Calculations on NbMo3CN3 [P3m1, no. 156] with GGA-PBEsol yield a formation energy per atom of -0.6 eV per atom. Calculations on LiF5 [I41/amd, no. 141] with r²SCAN yield an electron effective mass of 0.53 m_e. With r²SCAN+D3(BJ), we obtain for C10H10Cl2CdN6O2 [P-1] (-1.2% biaxial strain in the (001) plane) a calculated minimum vertical band gap of 2.826 eV. Calculations on Ru5Ni2Si2Ge2 [P3m1, no. 156] (at the lattice parameters of Co5Ni2Si2Ge2) with revTPSS yield a calculated Eg of 0.0 eV. Calculations on VW4Ge3 [I4/mcm, no. 140] with GGA-PBEsol (remark: doubtful: the average over energy may be far from the value at the Fermi level itself, and can even change the other way) yield a DOS within ~0.4 eV of EF of 0.541 states/eV per atom. With r²SCAN, we obtain for MnHg3Se4 [P-43m, no. 215] (AFM stacking of FM (001) layers) a net magnetic moment μ of 0.0 μ_B/atom. Calculations on FeIr4In3 [P4/mmm, no. 123] with GGA-PBEsol (remark: without LO-TO splitting) yield an ω_max(Γ) of 221 cm⁻¹. With HSE, we obtain for In3VO7 [R3m, no. 160] (-2% (0001) biaxial strain) an average volume per atom of 15 A^3/atom. Calculations on Cd2HfZrN4 [P2/m] with PET-MAD-S 1.6 (machine-learned potential) yield an average volume per atom of 13 A^3/atom. Calculations on Ba2PbTiO6 [Fm-3m, no. 225] with GGA-PBEsol (remark: doubtful) yield a directionally averaged hole effective mass (harmonic mean) of 1.161 m_e. With r²SCAN, we obtain for In3Ga2Bi5 [P4/mmm, no. 123] a formation energy per atom of 0.2 eV per atom. Calculations on C18H19Br2FeN6O3S2 [Cc, no. 9] with r²SCAN+rVV10 (remark: doubtful: the run may have ended in a false, metastable or unconverged electronic or spin state) yield a net magnetic moment μ of 0.1 μ_B/atom.